Calculated properties

r²SCAN predicts that an O atom (bonded to 1 In, 1 Ga and 1 Zn; to 1 In and 2 Ga without the defect; 1.88 Å from the defect) at an O vacancy (charge +2; the missing O was bonded to 2 In, 1 Ga and 1 Zn; nearest metals Ga at 2.0 Å, In at 2.1 Å, In at 2.5 Å, Zn at 2.6 Å and Zn at 3.2 Å) in non-crystalline In–Ga–Zn oxide with [In]:[Ga]:[Zn] = 4:2:3 (remark: not checked against measurements; a learned potential made the glass; without the cell's charged background, about 0.2 eV higher per unit of positive charge; with the core hole its sign may differ) has an initial-state O 1s binding-energy shift (relative to its element's mean in the defect-free film) of -0.12 eV and an initial-state O 1s binding-energy shift (relative to the same atom without the defect) of 0.12 eV.

LC-ωPBE-D3(BJ)/SMD//B3LYP-D4 with no outer waters gives the aqueous conversion of [Ni(C6H6O7)(H2O)3] (octahedral, triplet, ligand bound by 1 alcohol OH and 2 carboxyl O, protonated at carboxyl O and coordinated alcohol O) to [Ni(C6H6O7)(H2O)5] (octahedral, triplet, ligand bound by 1 carboxyl O, protonated at alcohol O and carboxyl O) (balanced by liquid water; ligand, in any protonation state: citrate) (remark: not checked against measurements) a standard Gibbs energy change at 25 °C of 33.1 kJ/mol.

r2SCAN + Landauer transport gives Ti at the Σ3 (112) symmetric tilt boundary with a [1-10] tilt axis in fcc copper (substitutional (Cu replaced), solute loading 3.19 atoms per nm²) (remark: this method missed its lab check on pure metals' clean boundaries; may not be converged) a specific resistance added to the clean boundary's of 0.377 fΩ m², a specific resistance of 0.482 fΩ m², a mean electron reflection probability of 35.2 % and a Landauer conductance per area of 0.7303 ×10¹⁵ S/m².

rev-vdW-DF2 predicts that O2 adsorbed on Rh(111) precovered with 6.0 Cl per nm² (1.01 nm² cell) (remark: this method missed its lab check on clean surfaces; an adsorbed state may be short-lived) has a change in adsorption energy from the clean surface (positive if weaker) of 0.42 eV.

harmonic transition-state theory on r2SCAN+rVV10//rev-vdW-DF2 gives the surface reaction TiNI(ads) → TiN(ads) + I(ads) on TiN(100) with mixed N/Ti termination (remark: the same calculation in rev-vdW-DF2 missed its lab check on barriers; no saddle was found on the path) a log10 of the forward rate constant in s⁻¹ (200 °C) of 0.0, a log10 of the forward rate constant in s⁻¹ (300 °C) of 2.4, a log10 of the forward rate constant in s⁻¹ (400 °C) of 4.1 and a log10 of the backward rate constant in s⁻¹ (300 °C, per site at unit coverages) of 12.2.

r²SCAN predicts that the 6 Ga atoms in non-crystalline In–Ga–Zn oxide with [In]:[Ga]:[Zn] = 5:1:6 (non-defective cell, melt-quench realization 1) (remark: not checked against measurements; a learned potential made the glass) has a standard deviation over atoms of the initial-state Ga 1s shift of 0.27 eV, a lowest initial-state Ga 1s binding-energy shift (relative to their mean) of -0.49 eV and a highest initial-state Ga 1s binding-energy shift (relative to their mean) of 0.32 eV.

transition-state theory on r2SCAN+rVV10 gives the reaction [C2H3O2]* + Mo(NtBu)2(NMe2)2 → NMe2* + [C2H3O2]Mo(NtBu)2(NMe2) (Mo(NtBu)2(NMe2)2 = bis(tert-butylimido)bis(dimethylamido)molybdenum) at a full inhibitor layer of acetic acid (bound by AcOH + NH2* → C2H3O2* + NH3; 4.3 per nm²), less one molecule per cell, on a-Si₃N₄ with an areal density of 4.3 per nm² for NH₂ and 4.3 per nm² for NH (1.16 nm² surface unit cell, gas-phase pressure of 10 Pa) (remark: not checked against measurements; an unconfirmed saddle; its edge-sharing tetrahedra may be unusually reactive; one patch of a glass that a learned potential made; the slab has a lower form; with estimated vibrations) a log10 of the prefactor of the reaction from the adsorbed state in s⁻¹ (250 °C) of 9.3 and a log10 of the rate constant of the reaction from the adsorbed state in s⁻¹ (250 °C) of -13.1.

r2SCAN on HSE06 geometries gives Au on Si's site next to interstitial C in diamond cubic Si (Fd-3m) (charge -2, spin 1/2, about Cs symmetry, nucleus: C with 3 Si at 1.81 to 1.86 Å, part of the defect and with the most spin) (remark: another electronic state than HSE06's; in a test radical the isotropic part was over 25% off the all-electron value) an isotropic ¹³C hyperfine coupling a of 25.1 MHz and an axial ¹³C hyperfine coupling b (A∥ = a + 2b) of 14.1 MHz.